First-principles data

compound, space group, system, functional, surface energy per unit area [J m-2]
Fe₂Co(001) surface, Fmmm, thickness t = 18.1 Å, MEAM (force field), 2.4